Computed values

[r²SCAN molecular dynamics] fluorinated m-HfO2(-111) (18.3 F/nm²), one impact of a neutral 50 eV Kr atom, normal incidence, aimed 0.1 Å from the highest Hf atom, on a line passing 0.54 Å from an F 1.8 Å above the top and 0.10 Å from an Hf at the top, slab at 0 K, at the moment of greatest force on the projectile (remark: one trajectory, not a mean): force on the incident particle = 41.4 eV/Å, distance from the impinging particle to its closest hafnium neighbor = 1.83 Å, depth z of the projectile (z = 0 at the topmost host atom, z > 0 below) = -1.55 Å, instantaneous projectile kinetic energy = 5.79 eV
[r²SCAN molecular dynamics] (101) face of α-cristobalite SiO2 hydroxylated with 4.9 single Si–OH per square nanometre, one impact of a neutral 25 eV Ar atom, normal incidence, b(H) = 0.60 Å and b(O) = 1.31 Å, with H 0.1 Å above and O 0.3 Å below the top, T_s = 0 K, taken at maximum projectile force (remark: one trajectory, not a mean): force on the incident particle = 13.5 eV/Å, distance from the impinging particle to its closest hydrogen neighbor = 1.71 Å, depth z of the projectile (z = 0 at the topmost host atom, z > 0 below) = -0.79 Å